First-principles data

clean Mo(110) surface, surface Mo atom (bonded to 10 Mo, and to Cl of the adsorbate; level with the adsorbate-free surface's top heavy atom; one of 6 alike) beside intact adsorbed TiCl4, at a coverage of 0.89/nm²; r2SCAN+rVV10 (remark: partly dissociated, with a bond stretched by over 18%; at best metastable, as a reacted form is lower); shortest bond length Mo-Mo: 2.66 Å; longest bond length Mo-Mo: 3.18 Å; bond length Mo-Cl (to the adsorbate): 2.75 Å